First-principles data

Within transition-state theory on HSE06-D3(BJ)//r2SCAN+rVV10, the reaction SiH3CH3(g) → SiH2CH3* + H* (dissociative adsorption) at neighbouring atoms of two dimers in one row (bare Si and bare Si) on otherwise hydrogen-terminated Si(001) 2x1 surface (2.36 nm² cell) (remark: r2SCAN+rVV10 missed its lab check on barriers) is found to have a log10 of the gas-surface reaction rate in s⁻¹ per free site at a reactant gas pressure of 1 Torr and 400 °C of 4.0, a log10 of the gas-surface reaction rate in s⁻¹ per free site at a reactant gas pressure of 1 Torr and 600 °C of 3.6, a log10 of the gas-surface reaction rate in s⁻¹ per free site at a reactant gas pressure of 1 Torr and 800 °C of 3.4, a log10 of the gas-surface reaction rate in s⁻¹ per free site at a reactant gas pressure of 1 Torr and 1000 °C of 3.3, a log10[k(400 °C)/s⁻¹], starting from the adsorbed state of 11.3 and a log10[k(600 °C)/s⁻¹], starting from the adsorbed state of 11.5.